Calculated properties

[HSE] Fe7CoB4 (Amm2), neutral Co-on-Fe antisite (site 5 of 5), 36-atom cell, from the pure elements (remark: doubtful: it includes the strain energy of another functional's geometry): formation energy = 0.11 eV